Computed values

We ran GGA-PBEsol on Sc3Se2SF3 (No. 155) and found that its θD^el is 406.4 K.

When ScZn2LiSe4 (No. 121) is calculated with SCAN (remark: doubtful: it includes the strain energy of another functional's geometry), the formation energy is -1.2 eV/atom.

When Sn2Pb3Se4Te (No. 160) is calculated with LAK, the harmonic mean of the directional hole effective masses is 0.126 mₑ.

When Al2Ag2La (No. 139) is calculated with HISS, the calculated band gap is 0.0 eV.

When SnMgO2 (No. 107) (+1% biaxial strain in the (100) plane, other dimensions held) is calculated with HLE17, the calculated band gap is 2.7 eV.

We ran r²SCAN on AlInN2 (No. 156) (-0.5% biaxial strain in the (11-20) plane) and found that its energy difference ΔE with respect to the unstrained lattice is 0.756 meV/atom and its average of the two in-plane principal stresses (tension taken as positive) is -1.673 GPa.

We ran LDA on ZnPtRhSc (No. 216) and found that its average volume per atom is 15 A^3/atom.

We ran DD-r2SCANH on B3N2P (No. 119) (+1.5% biaxial strain in the (110) plane) and found that its calculated smallest direct gap is 2.787 eV.

When HfK2H6 (No. 189) (+1.5% biaxial strain in the (0001) plane) is calculated with PET-MAD-S 1.6 (machine-learned potential), the average volume per atom is 13 A^3/atom.

We ran GGA-PBEsol on Ag2NbZr3 (No. 123) (on the lattice of Zr3NbPd2) and found that its density of electronic states g(E) within roughly 0.2 eV on either side of the Fermi level is 1.085 states/eV per atom, its ħω_p (directional average) is 3.941 eV, its unscreened plasma energy in the basal plane is 4.237 eV, its ħω_p,c is 3.270 eV, its direction-averaged ρλ is 11.19 10⁻¹⁶ Ω m² and its ρλ figure of merit for basal-plane transport is 9.739 10⁻¹⁶ Ω m².

When Bi2SnIn2 (No. 12) (-1% biaxial strain in the (100) plane) is calculated with optB86b-vdW (remark: doubtful), the density of electronic states g(E) within roughly 0.2 eV on either side of the Fermi level is 0.466 states/eV per atom.

We ran r²SCAN on SnTi2GeO8 (No. 65) (remark: without LO-TO splitting) and found that its maximum zone-center phonon frequency (no LO-TO splitting) is 805 1/cm.